Formula; Symmetry; System; Theory; Principal ¹³C hyperfine coupling constant of smallest magnitude [MHz]; A(¹³C) principal value (second largest in magnitude) [MHz]; A(¹³C) principal value (largest in magnitude) [MHz]; Part of the ¹³C hyperfine constant a_iso due to core-electron spin polarization [MHz]
C; #227; substitutional Ru, charge -1, spin 1/2, about C3v symmetry, nucleus: C with 4 C at 1.52 to 1.55 Å, 4.03 Å from the atom with the most spin, mean of 3 alike; HSE06; 16.6; 16.7; 20.2; -0.82